Calculated properties

| formula | case | functional | remark | net Ni growth per cycle at 300 °C [atoms/nm²] | net Ni growth per cycle at 400 °C [atoms/nm²] |
|---|---|---|---|---|---|
| thermal ALD of nickel on Ni(111) from (η5-cyclopentadienyl)nitrosylnickel, then O2, then NH3 | doses: 10 Pa for 2 s then 100 Pa for 10 s then 100 Pa for 10 s, with 5 s purges | a mean-field microkinetic model on optB88-vdW//rev-vdW-DF2 (worse than guessing on published processes) | this model missed its lab check; the model has no sink for the precursor's carbon, so any that stays limits growth; saturation is unsure, as dense layers rebuild the surface; self-limited growth | 4.2 | 4.5 |